Within DD-RSH-CAM, an Ag(Zn) center in wolframite-type ZnWO4 (1 in 4) (remark: doubtful) is found to have a theoretical largest spacing between adjacent energy levels near the Fermi level of 3.038 eV.
Within r²SCAN, a Hf(Sr) center in orthorhombic Sr2Pt3NiAl4 (C222, orthorhombic) (1 in 6) is found to have a unit-cell parameter a of 6.057 Å, a unit-cell edge length b of 6.120 Å, a cell length c of 10.14 Å, a mean distance between the dopant and its 17 nearest neighbours of 3.253 Å and a volume change per atom of -2.692 %.